DFT results

compound, symmetry, method, remark, formation energy from the elements [eV/atom]
tetragonal ordered Ba0.5Sr0.25Ca0.25TiO3, No. 139, DFT-PBE, doubtful: it includes the strain energy of another functional's geometry, -3.09